Computed values

EAM (force field) predicts that Au4 Ti1 (Pnma) has a K_0 of 149 GPa.
GGA-PBEsol predicts that B19 MoRh (Pmma) (-2.4% uniaxial strain along [100]) has a volume of 14.1 A^3/atom.
r²SCAN gives Ba3 O5 Sn1 (P-43m) (on the lattice of Ba3GeO5) a K_0 of 97 GPa.
GFN1-xTB (tight binding) predicts that Al1 B4 N5 (I-4m2) (remark: doubtful) has a direction-averaged hole mass m_h (harmonic mean) of 1.921 m₀.
GGA-PBEsol predicts that Ni8 Zn1 (I4/mmm) (remark: without LO-TO splitting) has a maximum zone-center phonon frequency (no LO-TO splitting) of 274 cm^-1.
mTASK predicts that Cl1 Cs1 O2 (Cmcm) (+3% biaxial strain in the (100) plane, other dimensions held) has a CBM effective mass of 1.25 m₀.
HISS gives Cl5 K2 Ni1 (I4mm) (on the lattice of Rb2NiCl5) a theoretical VBM–CBM gap of 2.08 eV.
TPSS predicts that S4 Sn3 Te2 (P-3m1) (on the lattice of Ti3S4Te2) has a near-Fermi-level density of states (DOS, window half-width ≈ 0.2 eV) of 0.391 states/eV per atom.
r2SCAN+rVV10 gives Ba4 Co1 (Pm-3m) (remark: doubtful: it includes the strain energy of another functional's geometry) an E_f of 0.34 eV per atom.
N12 predicts that LiCa2RuO6 (I4/m) has a near-Fermi-level density of states (DOS, window half-width ≈ 0.2 eV) of 0.446 states/eV per atom, a near-E_F spin polarization of 51.90 % and a maximum site-projected spin moment of 0.497 μ_B.
HSE predicts that La1 Nb1 O6 Zr1 (P-31c) (on the lattice of LaTiNbO6) has a K_0 of 189 GPa.
PET-OMat-S (machine-learned potential) gives MgRuGa (Cmcm) a volume of 16.2 A^3/atom.
r²SCAN predicts that Cr1 O4 Sr1 (Pnma) has a CBM effective mass of 4.51 m₀.
SevenNet-l3i5 (machine-learned potential) predicts that Ni1 Ru4 Si5 (C2/m) has a lowest zone-centre optic mode frequency (negative when imaginary) of 24.95 cm^-1.
HSE gives Ce1 F1 N1 (R-3m) (remark: doubtful) a CBM effective mass of 4.65 m₀.
r²SCAN predicts that NiAg6 (R-3m) (on the lattice of PdAg6) has a near-Fermi-level density of states (DOS, window half-width ≈ 0.2 eV) of 0.373 states/eV per atom.